{"compound": "MgFeIr₂ intermetallic", "space_group": "No. 225", "method": "DFT (r2SCAN)", "G-modulus [GPa]": 108, "modulus of elasticity in tension [GPa]": 277}
{"compound": "Cs₂MgI₂Br₂", "space_group": "No. 139", "method": "DFT (r2SCAN)", "G-modulus [GPa]": 6, "modulus of elasticity in tension [GPa]": 15}
{"compound": "YbHf7O6N6", "space_group": "Pa-3", "method": "DFT (r2SCAN)", "G-modulus [GPa]": 97, "modulus of elasticity in tension [GPa]": 254}
{"compound": "Cs2PdSi5Se4S8", "space_group": "I4/mcm", "method": "DFT (r2SCAN)", "G-modulus [GPa]": 4, "modulus of elasticity in tension [GPa]": 11}